First-principles data

crystal  system  method  remark  infrared intensity (per cell, field normal to the surface) [km/mol]
α-cristobalite SiO2(101) with 4.9 single silanols per nm²  band of the bend of OH bonded to Si (mixed with the Si-O stretch of OH bonded to Si; motion of the slab's own bonds; one mode per cell) at the reacting site before the step O-H* + Hf(NEtMe)4 → O-Hf(NEtMe)3* + HNEtMe, 1.6 nm² cell  rev-vdW-DF2  not checked against measurements  11